When a (103)-oriented LaNi2ZnAl4 surface (#71) (ISPIN = 1) is calculated with DFT (r2SCAN), the specific surface energy is 1.35 J m⁻².

When the (001) surface of AuSi15B8P8 (C2) is calculated with DFT (r2SCAN), the specific surface energy is 1.36 J m⁻².

We ran DFT (r2SCAN) on a (031)-oriented Zr2Ta3Ge4 surface (#62) and found that its specific surface energy is 1.95 J m⁻².

We ran DFT-PBEsol on a (118)-oriented Ti4AlGe7 surface (#119) and found that its specific surface energy is 1.45 J m⁻².

We ran DFT (r2SCAN) on the (31-1) surface of Sc2Hf2N3 (C2/m) and found that its specific surface energy is 1.58 J m⁻².

We ran DFT (r2SCAN) on a (101)-oriented Ba7Sb3O2 surface (#139) and found that its specific surface energy is 0.45 J m⁻².

We ran r2SCAN+rVV10 on a (101)-oriented In2AsP surface (#122) and found that its specific surface energy is 0.97 J m⁻².

When the (213) surface of MoZnAl2 (I4/mmm) is calculated with DFT (r2SCAN), the specific surface energy is 2.13 J m⁻².

We ran r2SCAN+rVV10 on the (001) surface of KSrTa2O6 (P4/mmm) and found that its specific surface energy is 1.30 J m⁻².

When a (101)-oriented D022 WNi3 surface (ISPIN = 1) is calculated with DFT (r2SCAN), the specific surface energy is 3.01 J m⁻².

We ran r2SCAN+U on a (001)-oriented NaBi2FeO6 surface (#4) and found that its specific surface energy is 0.64 J m⁻².

We ran r2SCAN+U+rVV10 on the (331) surface of Cs2NaMoCl6 double perovskite (Fm-3m) and found that its specific surface energy is 0.38 J m⁻².

When a (100)-oriented cubic antiperovskite Ca3AsN surface is calculated with DFT (r2SCAN) (remark: may be polar), the specific surface energy is 1.05 J m⁻².

We ran r2SCAN+rVV10 on a (01-18)-oriented Ho4Se3 surface (#166) and found that its specific surface energy is 0.80 J m⁻².

When a (0001)-oriented Ta2TeS3 surface (#156) is calculated with DFT (r2SCAN), the specific surface energy is 0.05 J m⁻².

We ran DFT (r2SCAN) on the (102) surface of AgCu7P8N16 (I-4) (remark: may be polar) and found that its specific surface energy is 1.56 J m⁻².

When the (100) surface of InV2O5 (Cmcm) is calculated with DFT (r2SCAN), the specific surface energy is 1.08 J m⁻².

When the (112) surface of ThAl12 (I4/mmm) is calculated with DFT (r2SCAN), the specific surface energy is 1.05 J m⁻².

We ran DFT (r2SCAN) on the (001) surface of NiPd3Si4 (P21/m) (no spin) and found that its specific surface energy is 1.43 J m⁻².

We ran DFT (r2SCAN) on a (211)-oriented ThFe4Al8 surface (#139) and found that its specific surface energy is 1.84 J m⁻².

When a (331)-oriented cubic Laves phase YAl2 surface is calculated with DFT (r2SCAN), the specific surface energy is 1.42 J m⁻².

We ran DFT (r2SCAN) on a (10-1)-oriented SrLaMnNbO6 surface (#7) and found that its specific surface energy is 1.18 J m⁻².

When a (02-21)-oriented In7Te10 surface (#155) is calculated with DFT (r2SCAN), the specific surface energy is 0.29 J m⁻².

When a (010)-oriented BiIn7Se20 surface (#8) is calculated with r2SCAN+rVV10 (remark: perhaps lowered by a distortion), the specific surface energy is 0.39 J m⁻².

We ran DFT (r2SCAN) on a (30-32)-oriented ScHf3Zr2 surface (#189) and found that its specific surface energy is 2.01 J m⁻².

We ran r2SCAN+rVV10 on a (10-13)-oriented Sc2MgO surface (#194) and found that its specific surface energy is 1.23 J m⁻².

When a (110)-oriented CdSiAsP surface (#24) is calculated with DFT (r2SCAN), the specific surface energy is 0.71 J m⁻².

We ran DFT (r2SCAN) on the (001) surface of HfTa2C2 (Immm) and found that its specific surface energy is 2.96 J m⁻².

We ran DFT (r2SCAN) on a (010)-oriented Tm3Ir2Si3 surface (#63) and found that its specific surface energy is 1.25 J m⁻².

We ran DFT (r2SCAN) on the (211) surface of BaVO3 (Pm-3m) and found that its specific surface energy is 0.52 J m⁻².

We ran DFT (r2SCAN) on a (111)-oriented ScZr2Sb surface (#131) and found that its specific surface energy is 1.29 J m⁻².

When a (001)-oriented Co2P surface (#174) is calculated with DFT (r2SCAN), the specific surface energy is 2.01 J m⁻².